Within r2SCAN+rVV10, non-crystalline Si0.87Mg0.13OxNy (N/(N+O) = 0.43) (remark: a learned potential made the glass) is found to have an electronic dielectric constant of 3.04 and an ε_static of 6.96.
Within r2SCAN with HSE06's shift, non-crystalline Al0.38Zr0.35Si0.27O1.81 (remark: a learned potential made the glass) is found to have a calculated band gap energy by the Tauc method of 5.472 eV and an index of refraction at 633 nm of 1.816.